DFT results

Compound & Space group & System & Method & Result \\
\hline
monoclinic O$_2$Zr & P2$_1$/c & lanthanum–titanium complex (La$_{Zr}$–Ti$_{Zr}$) & DFT (r2SCAN) & complex binding energy (isolated defects minus complex) for (La$_{Zr}$–Ti$_{Zr}$) (q = 0) from La$_{Zr}$ (q = 0) + Ti$_{Zr}$ (q = 0) 0.59 eV; complex binding energy (isolated defects minus complex) for (La$_{Zr}$–Ti$_{Zr}$) (q = -1) from La$_{Zr}$ (q = -1) + Ti$_{Zr}$ (q = 0) 0.34 eV; complex binding energy (isolated defects minus complex) for (La$_{Zr}$–Ti$_{Zr}$) (q = -2) from La$_{Zr}$ (q = -1) + Ti$_{Zr}$ (q = -1) 0.01 eV \\
Co2Si-type Pd$_2$Sn(100) surface & - & outermost layer Pd, subsurface Pd and Sn & DFT (r2SCAN) & specific surface energy 1.1 J/m2 \\